formula	symmetry	theory	remark	result
Y5GeAs4	I4/m	r2SCAN	-	abs(C_Q) for As 4.21 MHz; highest nuclear quadrupole resonance frequency of arsenic 2.36 MHz
rhombohedral Ca₃TiTa₃N₈	R3̄m, No. 166	r2SCAN	-	plasma energy ħω_p 3.08 eV; rms Fermi velocity ⟨v_F²⟩^(1/2) 5.44 ×10⁵ m/s; ρλ 28.3 ×10⁻¹⁶ Ω m²; minimum plasma frequency 2.85 eV; maximum Drude plasma frequency 3.19 eV; ρλ along the most favorable axis 27.1 ×10⁻¹⁶ Ω m²
tetragonal Nb₄Co₅As₅	I4̄, No. 82	r2SCAN	-	occupation n_4p per As atom 3.7; normalized first moment of the occupied As 4p projected density of states about the VBM -3.74 eV
K2TaF7	Pnma	r2SCAN	-	m_e*[010] 8.7 m0; electron effective mass along a 34 m0
monoclinic Tl₂LaNpS₄	P2/m, No. 10	r2SCAN+rVV10	-	effective mass of electrons in the [101] direction 2.0 m0; m_e*[010] 2.3 m0; effective electron mass at 4° to the [101̄] direction 5.8 m0
LaEuPt2Ge4	Amm2	r2SCAN	-	Ge 4p PDOS at E_F (states/eV/Ge atom) 0.31
LaPmO2Br2	P4mm	HSE06	4f levels left out	calculated band-gap energy 5.35 eV
La5PdSe8	I-4	r2SCAN+rVV10 shifted to the HSE06 gap	-	n_∞ 2.94; electronic dielectric constant 8.64; index of refraction at 589 nm 3.04; birefringence in the long-wavelength limit 0.213; birefringence (λ = 589 nm) 0.143; threshold energy for direct absorption of 1 per micrometer 1.68 eV
monoclinic Cu₂InIrO₆	C2/c, No. 15	r2SCAN	-	d(log moment)/d(log volume) 2.22; B 145 GPa
tetragonal Pd₄Cu₃Bi	P4/mmm, No. 123	r2SCAN	-	bare intraband plasma frequency ħω_p 4.53 eV; unscreened plasma energy (minimum over polarisation directions) 4.15 eV; negative of the ratio of the real to the imaginary part of the permittivity at 633 nm 0.41; total solar absorptance of an opaque surface 35 %; visible light transmittance of a 10 nm film 25 %; bandwidth of hyperbolic dispersion 0.00 eV
tetragonal Sc₄Rh₅Zn	P4/mmm, No. 123	r2SCAN	metallic, and in good metals electrons carry most of the heat	Pugh ratio (K/G) 2.25; speed of longitudinal sound waves 5.61 km s⁻¹; sound velocity v_T (shear mode) 2.96 km s⁻¹; mean sound velocity v_m 3.31 km s⁻¹; T_D 393 K; κ_ph,min 1.0 W/(m·K)
C4H8ClF2NO2	P21/c	r2SCAN+rVV10	-	abs(C_Q) for Cl 9.90 MHz; highest nuclear quadrupole resonance frequency of chlorine 4.96 MHz